{"formula": "hydroxylated (101) face of α-cristobalite SiO2 with 4.9 OH nm⁻² present as single silanols", "case": "band of the C-C stretch of CH3 bonded to C (mixed with the C-C stretch of CH bonded to two C and Ru; the higher in wavenumber of 2 such; one mode per cell) at the reacting site after the step O-H* + Ru(EtCp)(dmpd) → O-Ru(dmpd)* + EtCpH (dmpd = 2,4-dimethylpentadienyl), 1.6 nm² surface cell", "xc": "rev-vdW-DF2", "remark": "not checked against measurements; the product may have lower forms", "infrared band strength per cell for out-of-plane polarisation [km/mol]": 1.0}